r2SCAN run on tetragonal GaBAs2 (I-42d) finished: bulk elastic modulus = 100 GPa
r2SCAN+rVV10 run on GaAsO4 (P21/c) finished: bulk elastic modulus = 106 GPa
r2SCAN+rVV10 run on tetragonal ThGeS4 (I4_1/a) finished: bulk elastic modulus = 89 GPa
r2SCAN run on monoclinic BaSi2O5 (P2_1/c) finished: bulk elastic modulus = 89 GPa